Simulation summary

1. V<sub>2</sub>Ru<sub>3</sub>Ir<sub>3</sub> (space group Pm), neutral vanadium antisite on the Ru site (site 1 of 3), calculated in a cell of 32 atoms: GGA-PBEsol density of states within about 0.4 eV of the Fermi level 0.923 states/eV per atom
2. Ca<sub>2</sub>WO<sub>3</sub>F<sub>4</sub> (space group Cc): GGA-PBEsol density 4.463 g/cm³, mean distance to the nearest neighbour 2.013 Å, lattice constant a 11.51 Å, lattice constant b 8.519 Å, lattice constant c 7.156 Å, β of the conventional cell 124.7 °
3. BaSrGe<sub>4</sub>Sb<sub>4</sub> (space group P2/m): GGA-PBEsol shear modulus (Hill average) 27.82 GPa, Young's modulus (Hill average) 69.34 GPa, highest zone-centre vibration of the computed cell 174.8 cm⁻¹, energy of mixing from SrGe2Sb2 and BaGe2Sb2 in the R-3m structure -0.193 meV/atom, Poisson's ratio (Hill average) 0.246, longitudinal speed of sound in a polycrystal 3.750 km/s
4. InFeF<sub>3</sub> (space group Pm-3m), Pb substituting for In, 1 in every 8 substituted: r2SCAN+rVV10 (remark: doubtful: the cells may be in different spin or electronic states, so their differences needn't come from the stated change) density of states within about 0.4 eV of the Fermi level 0.496 states/eV per atom
5. ordered ZrSe<sub>0.5</sub>S<sub>0.5</sub> (space group Imma): DFT-LDA (remark: doubtful: it includes the strain energy of another functional's geometry) energy of mixing from ZrS and ZrSe in the P4/nmm structure 27.36 meV/atom
6. Ge<sub>3</sub>C (space group R-3m), (11-20)-oriented surface, slab thickness = 9.1 Å: BEEF-vdW density of states within about 0.2 eV of the Fermi level 0.337 states/eV per atom
7. Mo<sub>2</sub>P<sub>3</sub> (space group Amm2): GGA-PBEsol volume 15.2 Å³/atom
8. Ag<sub>4</sub>Zn<sub>2</sub>Ga<sub>5</sub> (space group C2/m): r2SCAN meta-GGA shortest distance between two atoms 2.695 Å
9. fluorite-type PtAl<sub>2</sub> (space group Fm-3m), Co substituting for Pt, 1 in every 8 substituted: r2SCAN meta-GGA density of states within about 0.4 eV of the Fermi level 0.413 states/eV per atom
10. half-Heusler TiPtGe (space group F-43m), Co substituting for Ti, 1 in 8: LAK net spin moment of the cell 5 μB, largest spin moment on one atom 2.569 μB
11. Sn<sub>4</sub>GeSSe<sub>9</sub> (space group Cm): PET-MAD-S 1.6+D3(BJ) (machine-learned potential) formation energy -0.39 eV/atom
12. Zr<sub>7</sub>SnNb<sub>2</sub>C<sub>4</sub>N<sub>6</sub> (space group P1), near configuration: HSE06 hybrid DFT density of states within about 0.4 eV of the Fermi level 0.213 states/eV per atom